First-principles data

With r2SCAN, we obtain for ordered Sr$_{0.75}$Ca$_{0.25}$O [Cmmm] a static dielectric constant κ of 18.3.

Calculations on O$_7$Tl$_4$V$_2$ [P$\bar{3}$m1] with r2SCAN yield a static dielectric constant κ of 24.6.

With r2SCAN and r2SCAN+rVV10, we obtain for Ba$_2$NSbZn [P2$_1$/m] a static dielectric constant κ of 21.7.

Calculations on CrO$_4$Tl$_2$ [C2/m] with r2SCAN yield a static dielectric constant κ of 19.1.

With r2SCAN, we obtain for AsBiCa$_4$O [I4mm] a static dielectric constant κ of 18.6.

Calculations on wolframite-type O$_4$ScTa [P2/c] with r2SCAN yield a static dielectric constant κ of 22.2.

With r2SCAN+rVV10 and HSE06, we obtain for C$_{18}$H$_{20}$CuN$_4$O$_6$ [P$\bar{1}$] a static dielectric constant κ of 3.7.

Calculations on Ba$_2$P$_2$Zn [Ibam] with r2SCAN and r2SCAN+rVV10 yield a static dielectric constant κ of 20.2.

With r2SCAN and HSE06, we obtain for AuBaF$_4$ [I4/mcm] a static dielectric constant κ of 6.6.

With r2SCAN+U and HSE06, we obtain for FeLa$_3$O$_6$ [Cmc2$_1$] a static dielectric constant κ of 17.2.

Calculations on C$_{20}$H$_{10}$CoN$_{12}$ [P$\bar{1}$] with r2SCAN+rVV10 and HSE06 yield a static dielectric constant κ of 3.6.

With r2SCAN and r2SCAN+rVV10, we obtain for As$_2$Ba$_2$Ca [P2$_1$/c] a static dielectric constant κ of 16.4.

Calculations on BaNd$_2$O$_4$ [Pnma] with r2SCAN yield a static dielectric constant κ of 23.1.

With r2SCAN, we obtain for Cl$_6$Na$_3$Sc [P2$_1$/c] a static dielectric constant κ of 10.0.

With r2SCAN and r2SCAN+rVV10, we obtain for Ag$_2$BaGeSSe$_3$ [P1] a static dielectric constant κ of 12.1.

Calculations on full-Heusler AlFe$_2$Nb [Fm$\bar{3}$m] with r2SCAN yield a static dielectric constant κ of 57.4.

With r2SCAN+U and HSE06, we obtain for F$_6$InTi [P$\bar{1}$] a static dielectric constant κ of 6.3.

Calculations on Dy$_2$S$_3$ [Pnma] with r2SCAN yield a static dielectric constant κ of 17.3. When Dy2S3 (γ, Th3P4-defect structure, I-43d) is measured, the static permittivity is 17.1.

With r2SCAN+U, we obtain for orthorhombic Li$_2$NiO$_2$ a static dielectric constant κ of 7.9.

With PBEsol+U, we obtain for pyrochlore F$_6$Hg$_2$Mn$_2$S (remark: has imaginary modes) a static dielectric constant κ of 24.0.

Calculations on NaInBr4 [P212121] with r2SCAN and r2SCAN+rVV10 yield a static dielectric constant κ of 7.0.

With r2SCAN+U and HSE06, we obtain for CaCrLaO$_6$Ta [Pc] a static dielectric constant κ of 22.4.

Calculations on La6RhO12 [R-3] with r2SCAN and HSE06 yield a static dielectric constant κ of 26.6.

Calculations on La$_4$O$_9$Sr$_3$ [Cc] with r2SCAN yield a static dielectric constant κ of 27.0.